Computed values

compound  symmetry  case  method  calculated bandgap [eV]
SrNiO<sub>3</sub>(10-10) surface  P6<sub>3</sub>mc, No. 186  film thickness 4.6 Å  DFT-r2SCAN  1.52